First-principles data

When ordered FeGe0.5Si0.5 [P21, No. 4] is calculated with r2SCAN, the formation energy is -0.05 eV/atom. We ran r2SCAN+rVV10 on (SeOCl2)(PO2Cl3) [P1, No. 1] and found that its formation energy is -0.89 eV/atom. When KMg2AlS4 [I-42m, No. 121] is calculated with r2SCAN, the formation energy is -1.50 eV/atom. When HgAuI3 [P21] (no spin) is calculated with r2SCAN+rVV10, the formation energy is -0.19 eV/atom. When ScCo3C2 [P6/mmm, No. 191] is calculated with r2SCAN, the formation energy is -0.07 eV/atom. We ran optB88-vdW on Li7NdC2 [P4/mmm, No. 123] and found that its formation energy is -0.02 eV/atom. We ran r2SCAN+U+rVV10 on FePdOCl3 [P21/m] and found that its formation energy is -1.01 eV/atom. When Tl2RhF5 [P4/mmm, No. 123] is calculated with r2SCAN, the formation energy is -1.88 eV/atom. We ran r2SCAN on HfOsSi [Ima2, No. 46] and found that its formation energy is -0.91 eV/atom. We ran r2SCAN+U on Lu2CoGaO6 [P21/c, No. 14] and found that its formation energy is -2.81 eV/atom. We ran r2SCAN+rVV10 on ZnSi(OH)6 [P1, No. 1] and found that its formation energy is -1.57 eV/atom. When Sr2CeO4 [Pbam] is calculated with r2SCAN, the formation energy is -3.33 eV/atom. We ran r2SCAN on Na2CoTiO4 [Imma, No. 74] and found that its formation energy is -2.24 eV/atom. We ran r2SCAN on Tl2Mn5Se6 [F222] and found that its formation energy is -0.81 eV/atom. When BaLaCuNiO5 [P4/mmm, No. 123] is calculated with r2SCAN, the formation energy is -2.15 eV/atom. When Sc2ZrO2S2 [P63/mmc, No. 194] is calculated with r2SCAN, the formation energy is -2.87 eV/atom. We ran r2SCAN+U on KFe4RuO8 [P-31m, No. 162] and found that its formation energy is -1.56 eV/atom. When Eu6O5Br4 [P-4m2] is calculated with PBE, the formation energy is -2.50 eV/atom. We ran PBE on Li13Mg2Si3 [P6/mmm, No. 191] and found that its formation energy is -0.19 eV/atom. When ordered Rb3I1.5Cl0.5 [R-3c, No. 167] is calculated with r2SCAN+rVV10, the formation energy is -1.37 eV/atom. We ran r2SCAN+D4 on LiOH (anhydrous lithium hydroxide) [R3m, No. 160] and found that its formation energy is -1.61 eV/atom. Experimentally, LiOH (P4/nmm) has a formation enthalpy of -487.23 kJ/mol (298 K). We ran r2SCAN on La6Sb4Te7 [Pmm2, No. 25] and found that its formation energy is -1.57 eV/atom. When TlSr2Ta3O11 [P63/m, No. 176] is calculated with HSE06, the formation energy is -2.72 eV/atom. When Mo3Se2I2 [P-1, No. 2] (ISPIN = 1) is calculated with r2SCAN, the formation energy is -0.53 eV/atom.